DFT results

clean (001) face of HfO₂ in the monoclinic phase, F atom (bonded to 2 Hf of the surface) of reacted F2 (split into 2 × F (on Hf)), coverage 0.95 × 10¹⁴ cm⁻² | PBEsol ΔSCF on r2SCAN+rVV10 geometries (remark: not checked against measurements; the surface is metastable, as it has a lower form; other products may be lower) | ΔBE(F 1s) vs. F bonded to F in F₂(g): -5.79 eV